DFT results

[PBEsol] CrWPt8Pd2 (Fmmm): energy of mixing from WPt4Pd and CrPt4Pd in the Pmmm structure = -6.324 meV/atom, Poisson's ratio (Hill average) = 0.328, longitudinal speed of sound in a polycrystal = 4.639 km/s, transverse speed of sound in a polycrystal = 2.347 km/s, elastic Debye temperature = 319.9 K